| Formula | Space group | System | Theory | Remark | Classical electron capture barrier at charge 0 from the configuration coordinate diagram [eV] | ΔEb for e⁻ capture (Marcus), initial charge state 0 [eV] |
|---|---|---|---|---|---|---|
| monoclinic HfO2 | P2_1/c, monoclinic | W_Hf center, N↑ − N↓ equivalent to 2 μB at q = 0 and 3 μB at q = -1 | r2SCAN | from an extrapolated curve; such barriers missed their lab check, and real ones can be far lower | 0.16 | 0.15 |